Simulation summary

Within transition-state theory on optB88-vdW//r2SCAN+rVV10 (no better than guessing on published processes), the initial uptake of tricarbonyl(2,3-dimethylbutadiene)ruthenium after the inhibitor trimethoxy(propyl)silane (100 Pa; a full layer wherever it stays) on Ru(0001) (bare) versus SiOCH, represented by methylated amorphous SiO2 with 2.8 Si–CH3 and 1.4 OH per nm² (p_precursor = 10 Pa) (remark: r2SCAN+rVV10 missed its lab check on sticking probabilities; first steps on ideal surfaces, not a film's selectivity; one patch of a glass that a learned potential made; the limits are for a further step that takes 1 s or no time; the slab may have a lower form; this approach missed its lab check on selectivity; uptake on Ru(0001) may be too high; uptake on SiOCH may be too low) is found to have a lower bound on log10 of the ratio of uptake rates, Ru(0001) to SiOCH, at 250 °C of -6.1, a lower bound on log10 of the ratio of uptake rates, Ru(0001) to SiOCH, at 350 °C of -5.1, a log10(uptake rate on Ru(0001) / uptake rate on SiOCH) at 250 °C, upper limit of -4.2 and a log10(uptake rate on Ru(0001) / uptake rate on SiOCH) at 350 °C, upper limit of -2.6.